formula	space group	system	functional	remark	result
amorphous Si₃N₄ with 4.3 NH₂ and 4.3 NH per 100 Å² of surface	-	HfCl4 adsorbed on a full inhibitor layer of hexafluoroacetylacetone (enol) (bound by Hhfac + NH2* → C5HO2F6* + NH3; 1.7 per nm²), lateral cell area 1.16 nm², under 10 Pa of gas	transition-state theory on optB88-vdW//r2SCAN+rVV10	not checked against measurements; one patch of a glass that a learned potential made; the slab has a lower form; with estimated vibrations	log₁₀ of the equilibrium fractional surface coverage of the undissociated molecule at 250 °C, reactions excluded -6.6
heavily arsenic-doped 3C-SiC (F-43m, doping concentration 1.5×10²¹ cm⁻³, 3.12% C-site substitution)	-	periodic dopants in the neutral charge state, lattice vectors of the r2SCAN-relaxed undoped host, spin-orbit effects omitted	LAK on r2SCAN geometries	the same calculation in HSE06 missed its lab check	m*e,opt of the undoped host in the RBA at matched carrier density 0.379 m0; unscreened ħω_p (undoped host, rigid bands, same electron concentration) 2.34 eV
BCl₃ on the bare surface of amorphous InGaZnO₄	-	undissociated, 0.86 molecules/nm²	r2SCAN+rVV10	partly dissociated, with a bond stretched by over 18%; one small patch, and a learned potential made the glass; at best metastable, as a reacted form is lower in r2SCAN+rVV10	surface deformation energy 1.02 eV; adsorbate contribution to the deformation energy 2.29 eV; adsorbate-slab interaction energy, excluding deformation energies -5.65 eV; nonlocal vdW term of the adsorption energy -0.40 eV; adsorption-induced change in zero-point energy 0.03 eV; highest harmonic vibrational frequency of the adsorbate 1105 cm-1
wurtzite-type AlN with magnesium substituted on 8.33% and hafnium on 8.33% of the cation sites	-	no applied stress, one SQS realization with cell contents Al₄₀Mg₄Hf₄N₄₈	HSE06	this method missed its lab check	calculated bandgap (counting any defect levels) 3.98 eV
gaseous CHFCN	-	-	ωB97M-V//ωB97X-D3(BJ)	not checked against measurements	adiabatic electron affinity 1.57 eV
CuBe	Pm-3m	single-crystalline, (001) top surface, I ∥ [100], specularity parameter p = 0 at all surfaces	r2SCAN + a Boltzmann size-effect model	not checked against measurements; its bulk resistivity comes from a calculation that missed its lab check	thin-film resistivity at 295 K and 5 nm thickness 8.89 micro-ohm cm; thin-film resistivity at 295 K and 10 nm thickness 6.54 micro-ohm cm; thin-film resistivity at 295 K and 20 nm thickness 5.22 micro-ohm cm
ZrO₂:Ge (6.25 cat%) in the monoclinic P21/c phase	-	Zr₃₀Ge₂O₆₄ SQS supercell, one configuration, matched to the polar phase's (001) plane at -1% biaxial strain, own lowest-energy orientation	HSE06 on r2SCAN+rVV10 geometries	not checked against measurements	energy difference from the polar Pca2_1 film, E − E_film(Pca2_1) -39.0 meV per formula unit
substitution of H₂O in [VO(H₂O)₅]²⁺ by F⁻ to give [VOF(H₂O)₄]⁺ in water	-	-	PBE0-D3(BJ)/SMD//B3LYP-D4 with no outer waters	the same calculation in ωB97M-V/SMD missed its lab check; the method's mean absolute error on like measurements is 8.8 log units	log K for binding at 25 °C 22.3